Calculated properties

We ran r²SCAN on Co₅Ni₄Pt (P1) and found that its Co-site μ_spin magnitude (incl. SOC) is 2.00 Bohr magnetons, its Ni-site μ_spin magnitude (incl. SOC) is 0.77 Bohr magnetons, its Pt-site μ_spin magnitude (incl. SOC) is 0.37 Bohr magnetons and its net spin moment with SOC is 12.54 μB per formula unit.
When Hf₅Zn₄Al (P4/mmm) is calculated with r²SCAN, the Drude plasma frequency is 2.78 eV, the root mean square (RMS) electron velocity on the Fermi surface is 3.82 ×10⁵ m/s, the ρλ is 25.8 ×10⁻¹⁶ Ω m², the lowest plasma frequency ωp is 1.75 eV, the maximum plasma energy ħω_p is 3.18 eV and the resistivity scaling figure of merit ρλ for the best axis is 20.5 ×10⁻¹⁶ Ω m².
When Ti5Zn2Sn (I4/mmm) is calculated with r²SCAN, the Ti 3d projected DOS at the Fermi level (states/eV per Ti atom) is 0.85, the Zn 3d projected DOS at the Fermi level (states/eV per Zn atom) is 0.015, the Sn 5s projected DOS at the Fermi level (states/eV per Sn atom) is 0.009 and the Sn 5p projected DOS at the Fermi level (states/eV per Sn atom) is 0.18.
When Sc₂Fe₃Al (P6₃/mmc) is calculated with r²SCAN, the mean Bader effective charge QB of Sc is 1.43 e, the mean Bader effective charge QB of Fe is -1.06 e and the mean Bader effective charge QB of Al is 0.32 e.